With r2SCAN+U, we obtain for LiV2O5 (space group Cm) an energy of formation of -2.43 eV per atom.
With r2SCAN, we obtain for Si2O(BO3)2 (space group P-3) a net moment of 0.00 μB per atom.
With r2SCAN+U, we obtain for LaAc3Fe4O12 (space group C2/m) a density of 8.16 g/cm³ and an energy above competing phases of 2 meV/atom.
Calculations on Cs5Bi3B2S10 (space group P2/m) (gap: HSE06, wavelength: 589, thickness: 500) with r2SCAN+rVV10 yield a calculated Kane energy of the transition across the least direct gap of 0.43 eV.
Calculations on beta-Li3N (space group P63/mmc) with diffusion Monte Carlo on cohesion (with LDA's fixed nodes, against r2SCAN+rVV10) yield a correction by diffusion Monte Carlo to the cohesive energy of -0.04 eV per atom.
With r2SCAN, we obtain for Ba2LaTaO6 (space group Fm-3m) an energy of formation of -3.35 eV per atom.
With PBE, we obtain for Ta2Os (space group P-3m1) a volume of 16.7 Å³ per atom.
Calculations on Ba3PbHf2O9 (space group P-3m1) with r2SCANh yield an energy of formation of -3.08 eV per atom.
With the RPA on the volume (on PBEsol's orbitals), we obtain for Na3PO4 (space group I-42m) a volume by the RPA of 13.60 Å³ per atom.
With HSE06, we obtain for MgHfN2 (space group I41/amd) an energy of formation of -1.54 eV per atom.
With HSE06, we obtain for SrLu2O2F4 (space group P-3m1) a calculated band gap of 6.42 eV.
Calculations on NaBiTi2O6 (space group R3) with r2SCAN+rVV10 yield a volume of 11.6 Å³ per atom.
With HSE06, we obtain for AgAuS (space group Cmme) a calculated least direct gap of 2.64 eV.
With r2SCAN, we obtain for Ca2YNi (space group Cmcm) a density of 3.04 g/cm³, an energy above competing phases of 20 meV/atom, a cohesive energy of 3.40 eV/atom and a states at Fermi level of 0.77 per eV per atom.
Calculations on NaU3O8 (space group R-3) with r2SCAN+U yield an energy of formation of -3.32 eV per atom.
With PBE, we obtain for K4CuAs2 (space group R-3m) an energy of formation of -0.34 eV per atom.
Calculations on Li2Y3CuGe3 (space group Amm2) with PBEsol yield an energy of formation of -0.76 eV per atom.
With r2SCAN+U, with Eu²⁺ and U = 5 eV, we obtain for Eu4As2O (space group I4/mmm) a band gap with the 4f electrons by r2SCAN+U of 0.06 eV.
With r2SCAN+rVV10, we obtain for CsClF2 (space group R-3m) an energy of formation of -1.93 eV per atom.
Calculations on CaMoO4 (space group Cmcm) with r2SCAN yield a bulk modulus of 55 GPa. Experimentally, CaMoO4 (I41/a) has a bulk modulus of 83 GPa.
With r2SCAN+rVV10, we obtain for EuBi3O4Cl4 (space group Pmm2) a volume of 18.4 Å³ per atom.
Calculations on K2MnMo2O8 (space group P1) with r2SCAN+U yield an energy of formation of -2.10 eV per atom.
With r2SCAN, we obtain for LiMn2O3 (space group Cmc21) a net moment of 0.00 μB per atom.
Calculations on TiWCo2Ge2 (space group I-42d) with r2SCAN yield a density of 9.43 g/cm³, an energy above competing phases of -52 meV/atom and a cohesive energy of 5.36 eV/atom.